First-principles data

Crystal	Space group	Theory	Average volume per atom [Å3/atom]
ordered PbS0.2Se0.8	C2/m	PBEsol	28